Simulation summary

Zn₂HgS₂Te (Imm2); MACE-MPA-0 (machine-learned potential); ΔHf: -0.49 eV per atom
C₄H₂N₁₀O₇ (Pc), at 6 GPa; rVV10; calculated band-gap energy: 1.96 eV
alpha-oxygen, (100)-plane biaxial strain: -1.5%; rVV10+SOC; calculated band-gap energy: 1.12 eV
Pb₄MgSeTe₄ (I4/mmm); r2SCAN; average electron effective mass: 0.19 m_e
PtCo3Al4 (P4/mmm); LDA; cell volume per atom: 11.7 Å³/atom
Co₄Ni₃Cu (P2/m); PBEsol+DMFT; largest persistent d-electron local moment in the paramagnet: 1.030 μ_B; largest instantaneous d-shell moment m_inst: 1.664 μ_B; effective mass enhancement: 2.396
Zr3VC2P2 (P-3m1); PBEsol; cell volume per atom: 14.1 Å³/atom
C₁₂H₁₂N₂Se₂ (P1̄), at 3 GPa; LDA; hole effective mass (harmonic mean over directions): 1.290 m_e
FePt₅ (C2/m), (100)-plane biaxial strain: +1%; PBEsol; DOS within ~0.2 eV of EF: 1.084 states/eV per atom; spin polarization P close to the Fermi level: -8.42 %; maximum local spin moment: 3.140 μ_B; strain energy: 2.632 meV/atom; average in-plane stress (tensile positive): 2.773 GPa
vanadium(IV) selenide (P3̄m1), ferromagnetic order; LDA; DOS within ~0.4 eV of EF: 0.651 states/eV per atom; maximum local spin moment: 0.000 μ_B
Pd₂AuTe₆ (P3̄1m); HSE06 (remark: doubtful: it includes the strain energy of another functional's geometry); ΔHf: -0.27 eV per atom
U₃ReO₁₂ (Im3̄m), (110)-plane biaxial strain: +2.25%, cell clamped out of plane; PBEsol; net magnetization: 0.05 Bohr magnetons per atom